First-principles data

[LDA] orthorhombic Co5Si3 [Cmmm]: net magnetic moment = 0.0 μB/atom
[LDA] orthorhombic Ag2CoGeSe4 [Pmn2_1], UUDD spin arrangement (remark: doubtful: this method may have relaxed the cell to another structure than the given one): net magnetic moment = 0.0 μB/atom
[HSE06] monoclinic Na2CuF4 [P2_1/c], +2.4% isotropic strain within the (010) plane: net magnetic moment = 0.1 μB/atom
[HSE06] cubic CuCr4AlSe8 [F-43m], +2% strain applied along the [110] axis: net magnetic moment = 0.9 μB/atom
[mBEEF] trigonal Co2Cu7 [P-31m]: net magnetic moment = 0.4 μB/atom
[mBJ] monoclinic FeNbO4 [P2/c]: net magnetic moment = 0.8 μB/atom
[PBEsol] tetragonal FePd8 [I4/mmm], at the lattice parameters of FeAu8: net magnetic moment = 0.7 μB/atom
[PBEsol] Cs2LiCrH6 [P-3m1]: net magnetic moment = 0.3 μB/atom
[r2SCAN] tetragonal Fe2CoAlC [P4/mmm], at a pressure of 3 GPa: net magnetic moment = 1.0 μB/atom
[PBEsol+SOC] tetragonal Ba2Fe2OSe2F2 [I4/mmm]: net magnetic moment = 0.9 μB/atom
[r²SCAN+D3(BJ)] Ti2VS3Se3 [Cm]: net magnetic moment = 0.1 μB/atom
[HSE12] CaCoNiGe2 [P42/mmc]: net magnetic moment = 0.3 μB/atom